Formula  Space group  Case  Theory  Remark  Result
NbAu2  P6/mmm  Mo substituting for Nb, 1 in 9  PBEsol  -  density of states N(E) averaged over approximately EF ± 0.4 eV 0.441 states/eV per atom
Be2Zn3SSe4  I-4m2  Zn_S (q = 0), 50-atom cell, μi = μi(pure element)  r2SCAN  -  formation energy 5.31 eV
Ca2Mg3Ir  P6_3/mmc  La_Ca, site fraction 1/12  r2SCAN  -  ΔE_sub -0.19 eV
In4Ga2N3As3  P3m1  Cd_In (site 4 of 4), site fraction 1/16  vdW-DF3-opt2  doubtful: it includes the strain energy of another functional's geometry  ΔE_sub 0.20 eV
Mn3Ga2Al  Cmmm  -  GAM  -  total magnetic moment per atom 1.46 μ_B/atom
CoCuAu2In2  C2/m  -  OFR2  -  density of states N(E) averaged over approximately EF ± 0.4 eV 0.442 states/eV per atom
Zn2Sn2PSb3  C2  In_Zn, site fraction 1/8  LDA  -  calculated energy gap between occupied and unoccupied states 0.000 eV
Ti2Bi  I4/mmm  (100) surface, 4.1 Å film  PBEsol  doubtful: the cells may differ in a second way, such as a distortion that only some of them made, so their differences needn't come from the stated change  electron work function 3.96 eV
Ca2Pt3AgGe4  P-4m2  neutral Pt vacancy (4-fold site), 30-atom cell  r2SCAN  -  average nearest-neighbor outward relaxation at the defect site 0.109 angstrom; largest host-atom relaxation distance 0.136 angstrom
Al5As4Sb  C2/m  -  AM05  -  calculated Eg 0.00 eV
HfPd3  R-3m  -  LDA  -  calculated Eg 0.00 eV
InGa4Bi  F-43m  -  r2SCAN  -  density of states N(E) averaged over approximately EF ± 0.4 eV 0.450 states/eV per atom
Y2V2O7  C2/m  N_O (site 3 of 3), site fraction 1/21  r2SCAN+D3(BJ)-ATM  -  net magnetic moment of the simulation cell (spin only) 5 Bohr magnetons; largest single-site spin moment (m_max) 1.171 Bohr magnetons
Ga4AlAs2Sb3  Cm  V_Ga (q = 0) (next to 1 As and 3 Sb), periodic cell with 30 atoms  HSE06  -  calculated largest energy gap near the Fermi level 0.201 eV; calculated energy gap between occupied and unoccupied states 0.000 eV
Pd8Zn3  C2/m  -  PET-OMAD-S (machine-learned potential)  -  mean atomic volume 14.2 Å³/atom
Fe6Co4PdNi  P2/m  -  PBEsol  -  density of states N(E) averaged over approximately EF ± 0.4 eV 0.964 states/eV per atom; spin polarization around the Fermi energy -65.76 %; largest single-site spin moment (m_max) 2.788 Bohr magnetons